Calculated properties

| formula | symmetry | case | theory | remark | energy of substitution [eV] |
|---|---|---|---|---|---|
| VCo3 | Pm-3m | Al substituting for V, 1 in 8 | MS-PBEl | doubtful: it includes the strain energy of another functional's geometry | -0.25 |
| C15 Co2Nb | - | substitutional Lu impurity at the Nb site (Lu_Nb), 1 in 8 | SevenNet-l3i5 (machine-learned potential) | - | -0.29 |
| Ca3Cu4Sr | No. 156 | substitutional Pd impurity at the Cu site (Pd_Cu) (site 2 of 4), 1 in 16 | PBEsol | - | -0.99 |
| Ag3NO3Se | R3c | Bi substituting for Se, 1 in 4 | LDA | doubtful: it includes the strain energy of another functional's geometry | 1.02 |
| Co3Mo2Ru3 | No. 187 | substitutional Nb impurity at the Mo site (Nb_Mo) (site 2 of 2), 1 in 6 | r²SCAN | - | -0.38 |
| MoTa7 | No. 12 | substitutional Nb impurity at the Ta site (Nb_Ta) (next to 8 Ta), 1 in 28 | MACE-MPA-0 (machine-learned potential) | - | 0.01 |
| Au13In3 | P-6m2 | Cd substituting for In (site 1 of 2), 1 in 6 | HSE06 | doubtful: it includes the strain energy of another functional's geometry | 0.00 |
| Ga3AlAs2Sb2 | C2 | Sn substituting for Ga (site 2 of 2), 1 in 12 | HSE06 | doubtful: it includes the strain energy of another functional's geometry | 1.50 |
| tin disulfide | No. 12 | substitutional Bi impurity at the S site (Bi_S), 1 in 24 | r2SCAN+D3(BJ) | - | 1.56 |
| Hg3SeTe5Zn3 | No. 6 | substitutional Cd impurity at the Hg site (Cd_Hg) (site 2 of 3), 1 in 6 | r2SCAN+D3(BJ)-ATM | - | -0.71 |
| Ge2HfTa2Zr | No. 107 | substitutional Nb impurity at the Ta site (Nb_Ta), 1 in 10 | HSE06 | - | -0.20 |
| scheelite-type BaWO4 | I41/a | Lu substituting for Ba, 1 in 4 | HSE06 | doubtful: it includes the strain energy of another functional's geometry | 1.93 |